Computed values

NbW3Se8 [Pmm2], uniaxial strain ∥ [100]: -3%; GFN1-xTB (tight binding); N(E) within ~0.4 eV of EF: 0.306 states/eV per atom; E_strain: 8.127 meV per atom; uniaxial stress σ (positive in tension): -4.716 GPa
Li4C2N3F3 [P-62m]; PBE+D3(BJ) (remark: doubtful); N(E) within ~0.4 eV of EF: 0.379 states/eV per atom
TiNb3Al2C2 [P-3m1], (0001) in-plane biaxial strain of +2%, no out-of-plane cell relaxation; DFT (PBE); N(E) within ~0.4 eV of EF: 0.411 states/eV per atom; E_strain: 13.39 meV per atom; average in-plane stress (tensile positive): 7.372 GPa
CsK2 [P63/mmc]; DFT (r2SCAN); N(E) within ~0.4 eV of EF: 0.795 states/eV per atom
TaMo2N3 [P-6m2], uniaxial strain ∥ [0001]: +2%; DFT (PBEsol); N(E) within ~0.4 eV of EF: 0.410 states/eV per atom; uniaxial stress σ (positive in tension): 13.53 GPa
MgCr4O8 [F-43m], spin polarisation off; revPBE (remark: doubtful); N(E) within ~0.4 eV of EF: 0.561 states/eV per atom
AlB3P4 [Imm2]; vdW-DF; N(E) within ~0.4 eV of EF: 0.174 states/eV per atom
InVTe4 [P21/m], magnetic ordering: ferromagnetic; LDA (VWN); N(E) within ~0.4 eV of EF: 0.667 states/eV per atom; spin polarization around the Fermi energy: 20.75 %; highest spin moment of any atom: 1.303 μ_B
InLiS [C2/m]; DFT (PBE); N(E) within ~0.4 eV of EF: 0.141 states/eV per atom
MnFeRh2 [P4/mmm]; DFT (r2SCAN); N(E) within ~0.4 eV of EF: 0.698 states/eV per atom; highest spin moment of any atom: 3.848 μ_B
antiperovskite Mn3GaC, magnetic ordering: ferromagnetic; AM05; N(E) within ~0.4 eV of EF: 0.899 states/eV per atom; spin polarization around the Fermi energy: -24.45 %; highest spin moment of any atom: 1.350 μ_B; vs measured: Mn3GaC (cubic, Pm-3m): ordered moment = 1.8 μB (for Mn, 4.2 K)
Be12Pt [I4/mmm], uniaxial strain ∥ [001]: +1.5%; DFT (PBEsol); N(E) within ~0.4 eV of EF: 0.152 states/eV per atom